According to HSE06, VTaBr6 [P-31m] has a calculated smallest direct band-gap energy E_g,dir of 1.14 eV.
According to r²SCAN+rVV10, PrLaNa2S4 [P2/m] (remark: 4f levels left out) has a calculated smallest direct band-gap energy E_g,dir of 2.65 eV.
According to HSE06, CaPb2Br6 [R-3m] has a calculated smallest direct band-gap energy E_g,dir of 3.52 eV, a calculated band gap including spin-orbit coupling of 2.95 eV and a calculated spin-orbit-corrected direct band-gap energy of 2.95 eV.
According to HSE06, ZnO2F2 [P2/c] has a calculated smallest direct band-gap energy E_g,dir of 4.83 eV.
At the HSE06 level, Ag2Ni(BO3)2 [C2/m] shows a calculated smallest direct band-gap energy E_g,dir of 1.32 eV.
According to HSE06, MnRaP2O7 [P-1] has a calculated smallest direct band-gap energy E_g,dir of 5.37 eV and a calculated band gap including spin-orbit coupling of 5.37 eV.
According to HSE06, TlAg3HfS4 [P-43m] has a calculated smallest direct band-gap energy E_g,dir of 3.58 eV, a calculated band gap including spin-orbit coupling of 2.80 eV and a calculated spin-orbit-corrected direct band-gap energy of 3.44 eV.
At the r²SCAN+U level, LiPuSnCl6 [P-31c] shows a calculated smallest direct band-gap energy E_g,dir of 1.97 eV and a calculated band gap including spin-orbit coupling of 1.81 eV.
According to HSE06, Fe15Ge8O36 [P-1] has a calculated smallest direct band-gap energy E_g,dir of 1.44 eV.
According to r²SCAN, KRbCO3 [C2/c] has a calculated smallest direct band-gap energy E_g,dir of 4.56 eV.
According to HSE06, InCs2I5 [I4mm] has a calculated smallest direct band-gap energy E_g,dir of 2.49 eV, a calculated band gap including spin-orbit coupling of 2.14 eV and a calculated spin-orbit-corrected direct band-gap energy of 2.18 eV.
According to HSE06, PrPdI [P-3m1] (remark: 4f levels left out) has a calculated smallest direct band-gap energy E_g,dir of 0.88 eV, a calculated band gap including spin-orbit coupling of 0.74 eV and a calculated spin-orbit-corrected direct band-gap energy of 0.88 eV.
According to r²SCAN, ZnO (zinc monoxide) [Pnma] has a calculated smallest direct band-gap energy E_g,dir of 1.28 eV. In the lab, ZnO (P63mc) shows a band gap of 3.37 eV (300 K).
According to HSE06, Ga2EuSe4 [Cccm] has a calculated smallest direct band-gap energy E_g,dir of 1.89 eV.
According to HSE06, VAg2LiSe4 [I-42m] has a calculated smallest direct band-gap energy E_g,dir of 1.33 eV and a calculated band gap including spin-orbit coupling of 0.85 eV.
At the HSE06 level, Li2NiMn(PO4)2 [P21/m] shows a calculated smallest direct band-gap energy E_g,dir of 4.35 eV.
At the HSE06 level, TaCoSr4O8 [Cmmm] shows a calculated smallest direct band-gap energy E_g,dir of 3.80 eV and a calculated band gap including spin-orbit coupling of 3.79 eV.
According to r²SCAN+rVV10, C28H26N4NiO10 [P-1] has a calculated smallest direct band-gap energy E_g,dir of 2.04 eV.
According to HSE06, C2H6O6S2Zn [Cc] has a calculated smallest direct band-gap energy E_g,dir of 5.50 eV and a calculated band gap including spin-orbit coupling of 5.46 eV.
At the HSE06 level, C19H15N3O2 [P-1] shows a calculated smallest direct band-gap energy E_g,dir of 2.69 eV and a calculated band gap including spin-orbit coupling of 2.63 eV.
At the r²SCAN+rVV10 level, AgCeKSe3 [P21/m] shows a calculated smallest direct band-gap energy E_g,dir of 0.37 eV.
At the HSE06 level, AlRb3P2 [Ibam] shows a calculated smallest direct band-gap energy E_g,dir of 1.29 eV and a calculated band gap including spin-orbit coupling of 1.29 eV.
According to HSE06, PuUTl2Br8 [P2/m] has a calculated smallest direct band-gap energy E_g,dir of 1.67 eV.
According to HSE06, SnBa2Te2F2 [P-4m2] has a calculated smallest direct band-gap energy E_g,dir of 1.79 eV, a calculated band gap including spin-orbit coupling of 1.28 eV and a calculated spin-orbit-corrected direct band-gap energy of 1.73 eV.
At the HSE06 level, YSr2F8 [P-1] shows a calculated smallest direct band-gap energy E_g,dir of 2.43 eV.
At the HSE06 level, C12H12Cl3NO2 [P-1] shows a calculated smallest direct band-gap energy E_g,dir of 1.79 eV and a calculated band gap including spin-orbit coupling of 1.75 eV.
According to r²SCAN+U, Co2BiNaF8 [Cmmm] has a calculated smallest direct band-gap energy E_g,dir of 3.87 eV and a calculated band gap including spin-orbit coupling of 3.34 eV.
According to HSE06, EuGa2O7B2 [C2] has a calculated smallest direct band-gap energy E_g,dir of 2.03 eV.
At the HSE06 level, PuAgCa2O6 [C2/m] shows a calculated smallest direct band-gap energy E_g,dir of 1.73 eV.
According to HSE06, HfAc2P2N6 [R-3m] has a calculated smallest direct band-gap energy E_g,dir of 3.25 eV, a calculated band gap including spin-orbit coupling of 2.73 eV and a calculated spin-orbit-corrected direct band-gap energy of 3.15 eV.
At the r²SCAN+rVV10 level, Cs5TlBr6 [C2/m] shows a calculated smallest direct band-gap energy E_g,dir of 4.66 eV and a calculated band gap including spin-orbit coupling of 4.24 eV.
At the GW (G₀W₀@r²SCAN) level, Dy2ZnS2O14Te2 [P-1] (remark: 4f levels left out) shows a calculated smallest direct band-gap energy E_g,dir of 7.03 eV, a QP weight at the VBM of 0.78, a Z_CBM of 0.83, a calculated band gap including spin-orbit coupling of 6.74 eV and a calculated spin-orbit-corrected direct band-gap energy of 6.98 eV.